DFT results

We ran PBE on ordered Sr0.5Ca0.5O [P-6m2] (+2% uniaxial strain along [1-100], other dimensions held) (remark: doubtful) and found that its effective mass of electrons is 0.77 mₑ.
When Li2SbNbO6 [Amm2] is calculated with PBE (remark: doubtful), the effective mass of electrons is 0.83 mₑ.
We ran PBEsol on ordered ScIn0.5Ga0.5O3 [Cm] (+1.2% biaxial strain in the (001) plane) and found that its effective mass of electrons is 0.44 mₑ.
We ran LDA on GaAl3P2As2 [Pm] (+0.8% uniaxial strain along [001]) and found that its effective mass of electrons is 0.17 mₑ.
When BaMgSe2 [R-3m] is calculated with PBE+D4, the effective mass of electrons is 0.41 mₑ.
We ran PBEsol on LaSc2LuO6 [R3] and found that its effective mass of electrons is 1.38 mₑ.
We ran GFN1-xTB (tight binding) on ZrSi3C4 [P3m1] and found that its effective mass of electrons is 1.46 mₑ.
When beta-Si3N4 [P63/m] (-2% biaxial strain in the (10-10) plane) is calculated with GFN1-xTB (tight binding), the effective mass of electrons is 1.23 mₑ. In experiments on Si3N4 (amorphous), the electron mass is 0.5 m_e (film, approximate value).
We ran r2SCAN on chalcopyrite zinc silicon phosphide [I-42d] and found that its effective mass of electrons is 0.34 mₑ. When it is measured, the electron mass is 0.11 m_e.
When cubic yttrium oxide [Ia-3] is calculated with r2SCAN, the effective mass of electrons is 0.55 mₑ.
We ran PBEsol on AlNbO4 (aluminum niobate) [P-4m2] (on the lattice of ScNbO4) (remark: doubtful) and found that its effective mass of electrons is 0.67 mₑ.
When MnSnCl6 [R3] (+1% biaxial strain in the (0001) plane) is calculated with rev-vdW-DF2, the effective mass of electrons is 1.15 mₑ.
We ran PBEsol+U on CaTiO2Se [Pmm2] and found that its effective mass of electrons is 0.53 mₑ.
We ran PBEsol on YGaAl6N8 [Pm] and found that its effective mass of electrons is 0.28 mₑ.
When ZnSiO3 (zinc metasilicate) [R32] is calculated with rSCAN, the effective mass of electrons is 0.32 mₑ.
When PbZrO3 (lead zirconate) [Amm2] (-2% biaxial strain in the (001) plane) is calculated with PBE, the effective mass of electrons is 0.36 mₑ.